Simulation summary

SnAlFe6 (P4/mmm, #123) was studied in r²SCAN, where its density equals 7.69 g/cm³, its energy above competing phases equals 86 meV/atom, its cohesive energy equals 4.37 eV/atom and its states at Fermi level equals 0.50 per eV per atom.
WTa4Sc7NaC9F6 (Cm, #8) was studied in r²SCAN, where its density equals 6.78 g/cm³, its energy above competing phases equals 101 meV/atom, its cohesive energy equals 6.78 eV/atom and its states at Fermi level equals 0.24 per eV per atom.
Within HSEsol, Al16Pb7AgSe16S16 (P2, #3) is found to have a density of 4.67 g/cm³.
W4Bi8Te2O29 (P1, #1) was studied in r²SCAN+U, where its density equals 8.73 g/cm³.
Bi16HgZr15O56 (P1) was studied in r²SCAN, where its density equals 7.33 g/cm³, its energy above competing phases equals 47 meV/atom and its cohesive energy equals 5.66 eV/atom.
Within r²SCAN, InMg2AgS4 (Pmn2_1, #31) is found to have a density of 3.51 g/cm³, an energy above competing phases of 12 meV/atom and a cohesive energy of 3.67 eV/atom.
Within r²SCAN+U, copper(II) metavanadate (CuV2O6) (C2/c, #15) is found to have a density of 3.53 g/cm³ and an energy above competing phases of 55 meV/atom.
Within revTPSS, IrCr (P-6m2, #187) is found to have a density of 15.84 g/cm³ and a states at Fermi level of 0.84 per eV per atom.
Within r²SCAN, V7BeAg8F48 (C2/m, #12) is found to have a density of 3.93 g/cm³, an energy above competing phases of 39 meV/atom, a cohesive energy of 4.05 eV/atom and a states at Fermi level of 0.16 per eV per atom.
Sc6AsS3 (P2_1/m, #11) was studied in r²SCAN, where its density equals 3.72 g/cm³, its energy above competing phases equals 35 meV/atom, its cohesive energy equals 5.16 eV/atom and its states at Fermi level equals 0.57 per eV per atom.
Zr12Ge5C8 (P-62m, #189) was studied in r²SCAN, where its density equals 6.56 g/cm³, its energy above competing phases equals 26 meV/atom, its cohesive energy equals 6.85 eV/atom and its states at Fermi level equals 0.25 per eV per atom.
RbAuO4H4 (I222, #23) was studied in r²SCAN+rVV10, where its density equals 5.13 g/cm³, its energy above competing phases equals -15 meV/atom and its cohesive energy equals 3.57 eV/atom.